| crystal | symmetry | theory | result |
|---|---|---|---|
| Ba3Sb2O8 | R-3m | r2SCAN | energy above the convex hull 60 meV/atom; cohesive energy of the solid 4.94 eV/atom; ρ_calc 5.70 g cm⁻³; ΔE_f with SOC -2.326 eV/atom |
| Ca5Al2Si2N8 | Pbcn | r2SCAN shifted to the HSE06 gap | direct optical absorption onset E_onset at 1 μm⁻¹ 4.27 eV; computed absorption edge offset above E_g 0.26 eV; direct optical absorption onset E_onset at 10 μm⁻¹ 4.75 eV; direct-transition absorption coefficient α(589 nm) 0.00 per μm; maximum theoretical PV efficiency for a 0.5-micrometer-thick absorber (direct absorption only) 0.0 % |
| Li2MgHg3 | P4/mmm | r2SCAN | computed SOC-corrected band gap 0.00 eV |
| Mg16PdAl12 | R3m | r2SCAN | product of resistivity and electron mean free path along the least favourable axis 21.1 ×10⁻¹⁶ Ω m² |
| PuZn3P3 | Cmcm | r2SCAN | 6d-projected electron count per Pu site in the occupied bands 2.4; 5f-projected electron count per Pu site in the occupied bands 5.4; DOS-weighted average of E − E_VBM over occupied Pu 5f states -1.19 eV; 3d-projected electron count per Zn site in the occupied bands 10; DOS-weighted average of E − E_VBM over occupied Zn 3d states -7.59 eV; 3p-projected electron count per P site in the occupied bands 4.3 |
| Li2MoOF5 | Cm | r2SCAN+U | Curie–Weiss θ 1.9 K |
| SrAu2In6 | P4/mmm | r2SCAN | small-sphere absorption in water over the 400–700 nm range 8.4 μm²/μm³; small-sphere absorption in water over the 700–1350 nm range 1.7 μm²/μm³ |
| Cs3SbS3 | P213 | r2SCAN+rVV10 | band-gap shift per unit pressure 14.4 meV/GPa; computed slope of E_g versus the natural logarithm of volume -0.22 eV; computed a_V (lowest direct gap) -0.40 eV; modulus of hydrostatic compression 15.0 GPa |
| Sc4ZrP5 | Immm | r2SCAN | avg. Im ε_inter for λ from 800 to 2500 nm 11 |
| Ca5Pt3 | I4/mcm | r2SCAN | electron population outside the atomic regions per formula unit 0.04 |
| YZr4Ir5 | P4/mmm | r2SCAN | reflectivity at 450 nm 39 %; reflectivity at 550 nm 40 %; reflectivity at 633 nm 49 %; reflectivity at 650 nm 50 % |
| Sr3MnBr8 | C222 | r2SCAN+U+rVV10 | electron DOS effective mass 0.44 m_0; effective density of states in the conduction band at 300 K 7.4e+18 cm^-3; separation between the lowest conduction band and the next one of the same spin 0.17 eV; separation between E_c↑ and E_c↓ 0.07 eV; m_h 5.2 m_0; valence band DOS mass 5.4 m_0 |
| RbLuCuTe3 | Cmcm | r2SCAN+rVV10 | Lu 5d partial density of states at the Fermi level per eV per Lu atom 0.14; Lu 4f partial density of states at the Fermi level per eV per Lu atom 0.007; Cu 3d partial density of states at the Fermi level per eV per Cu atom 0.51; Te 5s partial density of states at the Fermi level per eV per Te atom 0.005; Te 5p partial density of states at the Fermi level per eV per Te atom 0.71 |
| Zr2RuGa3 | P63/mmc | r2SCAN | CIE L* 76; CIE 1976 a* coordinate 1; b* 2; metric chroma C*_ab 3 |
| Y6Ni2In | Immm | r2SCAN | elastic constant C11 93.1 GPa; elastic constant C12 39.0 GPa; elastic constant C13 48.0 GPa; elastic constant C22 95.7 GPa; elastic constant C23 36.8 GPa; elastic constant C33 98.4 GPa |
| Cu2ZrS3 | C2/m | r2SCAN shifted to the HSE06 gap | n(589 nm) at 31° from the a axis 3.28; refractive index at 589 nm for light polarized along b 3.42; n (λ = 589 nm, E at 37° to c) 3.66 |
| Ba4TiRe2O12 | R-3m | r2SCAN+U | net magnetization 0.11 μB per atom |
| LiAsTe2 | Cc | r2SCAN+rVV10 | avg. Bader charge (Li) 0.89 e; avg. Bader charge (As) 0.07 e; avg. Bader charge (Te) -0.48 e |
| K3Co2H9 | P63/mmc | r2SCAN | volume per atom 13.1 Å³ per atom |
| BiCu2AlS4 | I-42m | r2SCAN | volume per atom 21.0 Å³ per atom |
| Zn2FeRh3O8 | R-3m | HSE06 | computed E_g (direct) 2.77 eV |
| Cs3RbAu2Sb2 | Pm | r2SCAN+rVV10 | conduction-band effective mass along b 0.45 m_0; effective electron mass at 9° to the a* axis 0.54 m_0; effective mass m_n* for electrons 9° away from the c axis 0.57 m_0 |
| C12H10Ho2O16 | P-1 | r2SCAN+rVV10 | 5d-projected electron count per Ho site in the occupied bands 1.2; DOS-weighted average of E − E_VBM over occupied Ho 5d states -4.23 eV; 1s-projected electron count per H site in the occupied bands 0.4; DOS-weighted average of E − E_VBM over occupied H 1s states -6.53 eV; 2p-projected electron count per C site in the occupied bands 2.3; DOS-weighted average of E − E_VBM over occupied C 2p states -5.24 eV |
| LaCu2Ga2 | I4/mmm | r2SCAN | plasma energy ħω_p 5.39 eV; Fermi-surface rms average of v_F 6.03 ×10⁵ m/s; electrical resistivity times electron MFP 10.9 ×10⁻¹⁶ Ω m²; minimum unscreened plasma frequency 4.01 eV; maximum plasma frequency 5.96 eV; resistivity × MFP along the best axis 9.09 ×10⁻¹⁶ Ω m² |